Computed values

tetragonal Zr2AuCu [I4/mmm] was studied in GGA-PBEsol (remark: doubtful), where its polarization-averaged intraband plasma energy equals 6.566 eV and its ħω_p,ab equals 6.889 eV.